Sr2CaCo3Si6 (space group C2/m)
functional: GGA-PBEsol
mean Co-site bond distance (CN = 6): 2.312 angstrom